Simulation summary

r2SCAN+rVV10 with HSE06 band edges predicts that Co(0001) on KCl(001) (rock salt structure) has an electron barrier of 2.82 eV. r2SCAN+rVV10 with HSE06 band edges predicts that Ba₃P₂O₈(0001) (R3̄m) covered by WN(0001) (P6̄m2) (remark: this method failed a lab check: a barrier's change between two metals on one substrate) has an electron barrier of 6.15 eV and a hole barrier of 0.912 eV. r2SCAN+rVV10 with HSE06 band edges gives BeSe(110) (F4̄3m) covered by CuAl₂(101) (I4/mcm) (remark: this method failed a lab check: a barrier's change between two metals on one substrate) an electron barrier of 1.50 eV and a hole barrier of 1.84 eV. r2SCAN+rVV10 with HSE06 band edges predicts that the PbF₂(110)–Co(0001) interface has an electron barrier of 2.20 eV.